ScPdSn (F-43m) (on the lattice of ThPdSn) was studied in MACE-MPA-0 (machine-learned potential), where its lowest Γ-point phonon frequency excluding acoustic modes (imaginary reported as negative) equals 102.2 cm-1.

Within AM05, Sn₂GeSiO₈ (Cmm2, No. 35) ((001) in-plane biaxial strain of +1%) is found to have a conduction-band effective mass of 0.20 m0.